DFT results

formula	space group	system	theory	mean atomic volume [Å^3/atom]
InBiSb2S6	Cm, No. 8	under 8 GPa pressure	PBEsol+D3(BJ)	20